Computed values

Calculations on Sc3AlN4 in R-3m with optB88-vdW yield a ΔE relative to the P2/m configuration of -35.77 meV per atom.
With rVV10, we obtain for InSbSe4 in P1, triclinic (remark: doubtful: the cells may differ in a second way, such as a distortion that only some of them made, so their differences needn't come from the stated change) a ΔE relative to the P2/m configuration of -12.69 meV per atom.
With PET-OMAD-S (machine-learned potential), we obtain for CaPbSn2Te4 in Cmmm a ΔE relative to the P2/m configuration of -7.186 meV per atom.
With PET-OMat-S (machine-learned potential), we obtain for HgPbSe4Sn2 in Imma, orthorhombic (Imma order with 46% unlike pairs) a ΔE relative to the P2/m configuration of -0.013 meV per atom.
With HSE06+D3, we obtain for Ga2SeS in R3m (R3m order with 33% unlike pairs) a ΔE relative to the P2/m configuration of 6.350 meV per atom.
Calculations on MgPbSn2Te4 in Imma (Imma order with 62% unlike pairs) with hybrid DFT (HSE06) (remark: doubtful: it includes the strain energy of another functional's geometry) yield a ΔE relative to the P2/m configuration of 1.636 meV per atom.
With HSE06+D3, we obtain for PtS4Zr in P-1, triclinic a ΔE relative to the P2/m configuration of -36.87 meV per atom.
With optB88-vdW, we obtain for CdPbSe4Sn2 in Imma, orthorhombic (remark: doubtful: it includes the strain energy of another functional's geometry) a ΔE relative to the P2/m configuration of 0.023 meV per atom.
Calculations on Ca2InLaS4 in Imma, orthorhombic (Imma order with 46% unlike pairs) with DFT (PBEsol) yield a ΔE relative to the P2/m configuration of 0.649 meV per atom.
With MS-B86bl, we obtain for Cs2CaSnO4 in P-1 (P-1 order) (remark: doubtful: it includes the strain energy of another functional's geometry) a ΔE relative to the P2/m configuration of -17.24 meV per atom.
With r2SCAN+D3(BJ)-ATM+SOC, we obtain for SrCd2YTe4 in Imma (Imma order with 62% unlike pairs) (remark: doubtful: it includes the strain energy of another functional's geometry) a ΔE relative to the P2/m configuration of -7.947 meV per atom.
Calculations on Au4SnGeSb2 in Imma (Imma order with 62% unlike pairs) with DFT (PBEsol) (remark: doubtful) yield a ΔE relative to the P2/m configuration of 0.597 meV per atom.